First-principles data

When C on O's site in alpha-Al2O3 (space group R-3c) (net spin 1 μB at charge +5 and 0 μB at charge +4, in a metastable form at charge +4) is calculated with HISS (remark: it has rearranged away from the named sites; one charge is never the lowest (negative U); the same atoms are lower as another defect; an unsure charge correction; such values missed their lab check), the full width at half maximum of the emission band at 0 K for electron capture at charge +5 is 0.88 eV.